Computed values

At the r2SCAN level, the (100) surface of FeSi-type OsSi [P213] shows a specific surface energy of 2.41 J m-2.